## surface-bound WBr4 on silicon-terminated tetragonal WSi2(112)
rev-vdW-DF2 results
remark: the surface itself rearranges
minimum bond length from adsorbed-species tungsten to surface silicon: 2.52 Å
shortest bond from adsorbate W to surface W: 2.68 Å
minimum bond length from adsorbed-species bromine to surface silicon: 2.37 Å
maximum W–Br bond distance in the adsorbate: 2.85 Å